First-principles data

LDA gives As1 N1 Sc2 [P4/mmm, no. 123] (remark: doubtful: it includes the strain energy of another functional's geometry) an enthalpy of mixing ΔH_mix from the Fm-3m end members ScN and ScAs of 562.3 meV per atom.